Calculated properties

* interstitial hydrogen in amorphous indium gallium oxide (In:Ga = 1:2), OH species in charge state +1, O–Ga bond length 1.91 Å, O–In bond length 2.12 Å, nonbonded H···O 1.74 Å to the next O: r2SCAN (remark: a learned potential made the glass; this method's wavenumbers just missed their lab check) harmonic O-H stretch wavenumber 3140 cm-1, O-H bond length 0.995 Å, Bader charge of H 0.63 e
* H_i in a-InGaZnO<sub>4</sub>, charge +1, H bonded to an O whose neighbours are Zn at 2.07 Å, Zn at 2.09 Å, In at 2.26 Å, next O at 1.72 Å from the H: r2SCAN (remark: a learned potential made the glass; this method's wavenumbers just missed their lab check) harmonic O-H stretch wavenumber 3264 cm-1, O-H bond length 0.988 Å, Bader charge of H 0.61 e
* interstitial hydrogen in amorphous gallium zinc oxide (Ga:Zn = 5:1), charge +1, hydroxyl O bonded to Ga at 1.89 Å and Zn at 2.02 and 2.20 Å, next O at 1.56 Å from H: r2SCAN (remark: a learned potential made the glass; this method's wavenumbers just missed their lab check) harmonic O-H stretch wavenumber 2878 cm-1, O-H bond length 1.007 Å, Bader charge of H 0.63 e
* interstitial H in amorphous In-Ga-Zn oxide (In:Ga:Zn = 3:2:1), charge +1, as a hydroxyl whose O is bonded to Ga at 1.87 Å, In at 2.18 Å, with the next O 1.46 Å from H: r2SCAN (remark: a learned potential made the glass; this method's wavenumbers just missed their lab check) harmonic O-H stretch wavenumber 2492 cm-1, O-H bond length 1.028 Å, Bader charge of H 0.64 e
* interstitial H in amorphous In-Ga-Zn oxide (In:Ga:Zn = 5:1:3), charge +1, as a hydroxyl whose O is bonded to Ga at 1.96 Å, In at 2.27 Å, In at 2.30 Å, with the next O 1.71 Å from H: r2SCAN (remark: a learned potential made the glass; this method's wavenumbers just missed their lab check) harmonic O-H stretch wavenumber 2995 cm-1, O-H bond length 1.001 Å, Bader charge of H 0.62 e
* interstitial hydrogen in amorphous indium gallium zinc oxide (In:Ga:Zn = 10:1:1), OH species in charge state -1, O–Ga bond length 2.00 Å, O–In bond length 2.17 Å, nonbonded H···O 2.33 Å to the next O: r2SCAN (remark: a learned potential made the glass; this method's wavenumbers just missed their lab check) harmonic O-H stretch wavenumber 3664 cm-1, O-H bond length 0.970 Å, Bader charge of H 0.58 e
* interstitial hydrogen in amorphous indium gallium zinc oxide (In:Ga:Zn = 2:1:2), OH species in charge state +1, O–Zn bond length 1.99 Å, O–In bond length 2.07 Å, nonbonded H···O 1.81 Å to the next O: r2SCAN (remark: a learned potential made the glass; this method's wavenumbers just missed their lab check) harmonic O-H stretch wavenumber 3375 cm-1, O-H bond length 0.981 Å, Bader charge of H 0.61 e
* interstitial hydrogen in amorphous indium gallium zinc oxide (In:Ga:Zn = 3:1:2), charge +1, H bonded to an O whose In neighbours lie at 2.14, 2.31, 2.46 Å, next O at 2.04 Å from the H: r2SCAN (remark: a learned potential made the glass; this method's wavenumbers just missed their lab check) harmonic O-H stretch wavenumber 3514 cm-1, O-H bond length 0.977 Å, Bader charge of H 0.59 e
* interstitial hydrogen in amorphous indium gallium zinc oxide (In:Ga:Zn = 3:1:1), q = -1, H attached to an O that binds In at 2.07 Å and 2.26 Å, with the second-nearest O 1.73 Å from H: r2SCAN (remark: a learned potential made the glass; this method's wavenumbers just missed their lab check) harmonic O-H stretch wavenumber 3378 cm-1, O-H bond length 0.983 Å, Bader charge of H 0.60 e
* interstitial H in amorphous In-Ga-Zn oxide (In:Ga:Zn = 2:2:1), charge -1, as a hydroxyl whose O is bonded to Ga at 1.93 Å, In at 2.19 Å, with the next O 1.62 Å from H: r2SCAN (remark: a learned potential made the glass; this method's wavenumbers just missed their lab check) harmonic O-H stretch wavenumber 2993 cm-1, O-H bond length 1.001 Å, Bader charge of H 0.62 e
* interstitial H in amorphous In-Ga-Zn oxide (In:Ga:Zn = 1:3:6), charge -1, as a hydroxyl whose O is bonded to Ga at 2.00 Å, Zn at 2.10 Å, Zn at 2.15 Å, with the next O 1.75 Å from H: r2SCAN (remark: a learned potential made the glass; this method's wavenumbers just missed their lab check) harmonic O-H stretch wavenumber 3266 cm-1, O-H bond length 0.987 Å, Bader charge of H 0.62 e
* interstitial H in amorphous In-Ga oxide (In:Ga = 1:1), charge +1, as a hydroxyl whose O is bonded to In at 2.13 Å, In at 2.13 Å, with the next O 1.79 Å from H: r2SCAN (remark: a learned potential made the glass; this method's wavenumbers just missed their lab check) harmonic O-H stretch wavenumber 3381 cm-1, O-H bond length 0.982 Å, Bader charge of H 0.63 e
* interstitial hydrogen in amorphous gallium zinc oxide (Ga:Zn = 1:5), q = -1, H attached to an O that binds Zn at 1.95 Å and 2.03 Å, with the second-nearest O 2.77 Å from H: r2SCAN (remark: a learned potential made the glass; this method's wavenumbers just missed their lab check) harmonic O-H stretch wavenumber 3722 cm-1, O-H bond length 0.967 Å, Bader charge of H 0.58 e
* interstitial H in amorphous Ga2O3, charge -1, as a hydroxyl whose O is bonded to Ga at 1.89 Å, Ga at 1.96 Å, with the next O 1.76 Å from H: r2SCAN (remark: a learned potential made the glass; this method's wavenumbers just missed their lab check) harmonic O-H stretch wavenumber 3410 cm-1, O-H bond length 0.980 Å, Bader charge of H 0.61 e
* interstitial hydrogen in amorphous gallium zinc oxide (Ga:Zn = 1:2), charge -1, H bonded to an O whose Zn neighbours lie at 2.05, 2.08, 2.16 Å, next O at 2.24 Å from the H: r2SCAN (remark: a learned potential made the glass; this method's wavenumbers just missed their lab check) harmonic O-H stretch wavenumber 3670 cm-1, O-H bond length 0.968 Å, Bader charge of H 0.51 e
* interstitial hydrogen in amorphous indium gallium zinc oxide (In:Ga:Zn = 5:1:6), q = +1, H attached to an O that binds In at 2.06 Å and 2.42 Å, with the second-nearest O 1.79 Å from H: r2SCAN (remark: a learned potential made the glass; this method's wavenumbers just missed their lab check) harmonic O-H stretch wavenumber 3341 cm-1, O-H bond length 0.983 Å, Bader charge of H 0.61 e
* interstitial hydrogen in amorphous indium gallium zinc oxide (In:Ga:Zn = 2:1:3), charge +1, H bonded to an O whose In neighbours lie at 2.16, 2.20, 2.36 Å, next O at 2.0 Å from the H: r2SCAN (remark: a learned potential made the glass; this method's wavenumbers just missed their lab check) harmonic O-H stretch wavenumber 3551 cm-1, O-H bond length 0.975 Å, Bader charge of H 0.59 e
* interstitial hydrogen in amorphous indium zinc oxide (In:Zn = 1:1), charge -1, hydroxyl O bonded to Zn at 2.14 Å and In at 2.19 and 2.23 Å, next O at 1.48 Å from H: r2SCAN (remark: a learned potential made the glass; this method's wavenumbers just missed their lab check) harmonic O-H stretch wavenumber 2530 cm-1, O-H bond length 1.022 Å, Bader charge of H 0.62 e